{"formula": "ZnInGaO4", "sg": "R3m, #160", "case": "point defect Co_In, ordered structure, charge state +1, 1 unpaired electron", "xc": "HSE06", "remark": "its small supercell probably lowers the symmetry", "distance from Co to O (the 4 nearest O) [Å]": 1.95, "stretching force constant between Co and O (the 4 nearest O) [eV/Å²]": 3.8, "distance from Co to O (the 5th to 6th nearest O) [Å]": 1.96, "stretching force constant between Co and O (the 5th to 6th nearest O) [eV/Å²]": 3.2}